compound  space group  system  theory  remark  result
monoclinic Mg$_3$GeSi$_4$N$_8$  C2, No. 5  neutral missing Si atom (site 2 of 3), 32-atom cell, from the pure elements  r2SCAN+D3(BJ)  doubtful: it includes the strain energy of another functional's geometry  defect formation enthalpy ΔH$_f$ 5.02 eV
trigonal ordered HfS$_{0.2}$Se$_{1.8}$  P3m1, No. 156  neutral Se on the S site, 60-atom cell  HSE06+D3(BJ)  -  calculated largest eigenvalue gap in the neighborhood of the Fermi level 1.126 eV; calculated E$_{gap}$ (HOMO-LUMO) 1.126 eV
SnHfSc  -  thin film exposing the (100) face, about 8 Å thick ({110} on the underlying tetragonal axes), with Ti for the outermost Sc  HSE06  -  D(E) averaged from about 0.2 eV below to about 0.2 eV above E$_F$ 0.430 states/eV per atom; near-E$_F$ spin polarization 37.31 %; maximum atom-resolved spin moment 1.449 Bohr magnetons
tetragonal GaNi$_2$Sc$_3$(110) slab  P4/mmm, No. 123  6.7 Å film  PBEsol  -  E$_{surf}$ 1.46 J/m²